Simulation summary

MACE-MPA-0 (machine-learned potential) run on Zn6GeO8 (space group Fm-3m, no. 225) finished: Hill shear modulus = 53.27 GPa, Young's modulus (Voigt–Reuss–Hill average) = 142.8 GPa, elastic stiffness coefficient c11 = 196.7 GPa, elastic stiffness coefficient c12 = 126.2 GPa, elastic stiffness coefficient c44 = 70.23 GPa, maximum phonon frequency at Γ (simulation cell) = 550.3 1/cm